First-principles data

Q: What does LAK on r2SCAN geometries give for a Ga atom (bonded to 4 O; 3.92 Å from the defect) at an O vacancy (charge 0; the missing O was bonded to 2 In and 1 Ga; nearest metals Ga at 1.1 Å, In at 2.0 Å, In at 3.0 Å, Zn at 3.2 Å and In at 3.6 Å) in amorphous InGaZnO4 generated with a cooling rate of 270 K/ps (remark: such values missed their lab check; a learned potential made the glass; includes a lasting rearrangement of the glass; the sign means little, as η is near 1)?
A: The C_Q(⁷¹Ga) is 17.7 MHz.

Q: What does r2SCAN with semicore states give for a Ga atom (bonded to 4 O at 1.82 to 1.90 Å) (the lower in coupling of 2 such) in Ga2O3 (amorphous) (defect-free, quenched sample 1) (remark: such values missed their lab check; a learned potential made the glass)?
A: The C_Q(⁷¹Ga) is 18.7 MHz.

Q: What does r2SCAN give for a Ga atom (neighbours O at 1.96, 1.97, 2.00 and 2.04 Å; H at 1.63 and 1.78 Å; nearest metal Ga at 2.93 Å; 1.63 Å from the defect) at an O vacancy holding two H (charge 0; as two H on metals; the missing O was bonded to 1 In and 2 Ga; nearest metals Ga at 1.8 Å, In at 2.1 Å, Ga at 2.5 Å, Zn at 3.3 Å and Ga at 3.4 Å) in amorphous In-Ga-Zn oxide (In:Ga:Zn = 2:3:1) (remark: such values missed their lab check; a learned potential made the glass)?
A: The C_Q(⁷¹Ga) is -15.2 MHz and the quadrupolar asymmetry parameter ηQ is 0.66.